| compound | system | theory | remark | result |
|---|---|---|---|---|
| bare Ru(0001) | reaction HfCp(NMe2)3 → Hf(C5H5)(NMe2)2* + NMe2* (HfCp(NMe2)3 = (cyclopentadienyl)tris(dimethylamido)hafnium) at a full inhibitor layer of N,N-dimethylaniline (bound by PhNMe2 → C8H10N* + ½ H2; 1.9 per nm²), 1.57 nm² cell, gas at 10 Pa | transition-state theory on optB88-vdW//r2SCAN+rVV10 | not checked against measurements; from a constrained structure, not a true saddle; the final products' energy is unknown; the inhibitors move aside, over an unknown barrier; with estimated vibrations | log10 of the net rate per site in s⁻¹, ignoring competing reactions (150 °C) -33.0; log10 of the net rate per site in s⁻¹, ignoring competing reactions (250 °C) -28.1; log10 of the net rate per site in s⁻¹, ignoring competing reactions (350 °C) -24.7 |
| gaseous Zn(CH2tBu)Cl | name: chloro(neopentyl)zinc | r2SCAN-D4//ωB97X-D3(BJ) | this method's mean absolute error is over its lab check's limit | vertical ionization energy 9.66 eV |
| V-site vacancy at the Si/V-terminated (11-20) facet of VSi2 (C40) | ideal cut, lowest-energy termination | GGA-PBEsol | the same calculation in r2SCAN missed its lab check on pure metals' adatoms; a lower path may exist; a lower form of the defect may exist; may include the magnetism of the slab's underside; uses lower magnetic states in which it wasn't relaxed; this ideal face wouldn't be stable in equilibrium | migration barrier (along [001]) 4.00 eV; activation energy of diffusion, formation plus migration (along [001], stoichiometric crystal at 300 °C) 4.22 eV |
| diffusion of the interstitial O along the Σ9 (221)[1-10] symmetric tilt grain boundary in CsCl-type NiAl | - | RPBE | not checked against measurements | migration barrier (along [1-10]) 0.48 eV; migration barrier (along [11-4]) 1.83 eV; migration barrier in the easiest direction minus the bulk's 0.39 eV; migration barrier in the easiest direction minus the bulk's, plus the segregation energy -1.38 eV |
| neutral S atom interacting with a neutral Pb atom in vacuum | lowest electronic state found, positive if the Pb end is positive | scalar-relativistic r2SCAN | - | dipole moment (0.3 Å apart) 4.19 D; dipole moment (0.35 Å apart) 1.70 D; dipole moment (0.4 Å apart) 2.32 D; dipole moment (0.45 Å apart) 0.54 D; dipole moment (0.5 Å apart) 0.95 D; dipole moment (0.6 Å apart) -2.08 D |
| α-cristobalite SiO2(101) with 4.9 single silanols per nm² | band of the C-H stretch of CH bonded to two C and Ru (5 modes per cell) at the reacting site after the step O-H* + RuCp2 → O-Ru(C5H5)* + CpH, 1.6 nm² cell | rev-vdW-DF2 | such values missed their lab check in r2SCAN+rVV10; the product may have lower forms | harmonic wavenumber (intensity-weighted mean) 3124 cm-1 |
| B-doped wurtzite Al0.67Sc0.33N with B on 16.7% of cation sites | stress-free, one quasi-random Al24Sc16B8N48 cell, single domain | GGA-PBEsol | not checked against measurements | elastic constant C11 277 GPa; elastic constant C12 149 GPa; elastic constant C13 125 GPa; elastic constant C33 183 GPa; elastic constant C44 92 GPa |
| silicon dangling bond with three silicon back bonds near the interface of aluminum-doped HfO2 on SiO2/Si(001) | 0.7 Å into the Si from interface 4, the lower (001) face of Si against SiO2 | HSE | one site in one model; this method failed its lab check | transition level above valence band of Si (+1/0) 0.08 eV; transition level below conduction band of Si (+1/0) 1.05 eV; transition level above valence band of amorphous HfO2 (+1/0) 3.64 eV; transition level below conduction band of amorphous HfO2 (+1/0) 1.92 eV; transition level above valence band of amorphous SiO2 (+1/0) 3.89 eV; transition level below conduction band of amorphous SiO2 (+1/0) 3.58 eV |
| gas-phase electron-impact dissociative ionization e + AsHF2 → AsHF⁺ + F + 2e | - | ωB97M-V//ωB97X-D3(BJ) | not checked against measurements | thermochemical threshold energy at 0 K 13.79 eV |
| aluminum-doped tetragonal HfO2 (space group P42/nmc) with Al on 6.25% of its cation sites and compensating vacancies on 1.56% of its O sites | clamped to the polar phase's (111) plane at -1% biaxial strain, in its own lowest orientation, one quasi-random Hf30Al2O63 cell | GGA-PBEsol | not checked against measurements; the tetragonal cell is distorted, and is tetragonal only on average | shortest edge of the pseudocubic cell 5.041 Å; middle edge of the pseudocubic cell 5.044 Å; longest edge of the pseudocubic cell 5.174 Å |
| the gas-phase reaction HfCp2Cl2 + Si(OH)(NH2)3 → Hf(OSi(NH2)3)CpCl2 + CpH | second reactant: a molecular model of a silanol on nitride; surface modeled: silicon nitride | transition-state theory with Eckart tunneling on ωB97M-V//ωB97X-D3(BJ) | not checked against measurements; another of the model's groups binds in the highest saddle, which may lie too low | log10 of the rate constant in cm³ molecule⁻¹ s⁻¹ (100 °C, high-pressure limit) -21.6; log10 of the rate constant in cm³ molecule⁻¹ s⁻¹ (200 °C, high-pressure limit) -20.7; log10 of the rate constant in cm³ molecule⁻¹ s⁻¹ (300 °C, high-pressure limit) -20.1; log10 of the rate constant in cm³ molecule⁻¹ s⁻¹ (400 °C, high-pressure limit) -19.7 |
| 1,3-dimethylimidazol-2-ylidene adsorbed on bare RuO2(110) | coverage 0.85 per nm², intact | rev-vdW-DF2 | - | shortest bond from adsorbate C to surface Ru 2.08 Å |